compound; space group; case; functional; metastable (2+/+) defect level above the top of the valence band [eV]; metastable (+/0) defect level above the top of the valence band [eV]
zinc-blende ZnSe; F-43m; In on Zn's site next to interstitial H; r2SCAN; 1.17; 0.18